Simulation summary

NiGa2 (space group I4/mmm) by r2SCAN meta-GGA (remark: metallic, and in good metals electrons carry most of the heat) -> κ_el at 300 K from the Wiedemann–Franz relation 76 W/m·K, bulk/shear modulus ratio 1.95, speed of sound (longitudinal) 5.30 km/s, shear wave velocity 2.92 km/s, average speed of sound 3.26 km/s, Debye temperature 395 K, lower limit of lattice thermal conductivity 1.0 W/m·K
K2Sn2S5 (space group C2/c) by r2SCAN+rVV10 -> shear elastic modulus 16.8 GPa, E-modulus 42.7 GPa, negative ratio of transverse to axial strain 0.27, crystal density 3.36 g cm⁻³, bulk modulus (K) 29.6 GPa, universal anisotropic index 0.61 [experiment: density 3.33 g/cm³ (monoclinic, X-ray)]